Formula & System & Functional & Remark & Monolayer formation energy per molecule from the uncoated substrate and the vapor (negative values favorable) [eV] & Work function of the unfunctionalized surface [eV] \\
\hline
clean TiN(100) surface & ordered monolayer of the thiol C6H6S (R-SH → RS* + ½ H2, R = phenyl), molecules packed at 3.2 per nm², 2 to a cell & BEEF-vdW on rev-vdW-DF2 geometries & not checked against measurements & -1.21 & 3.14 \\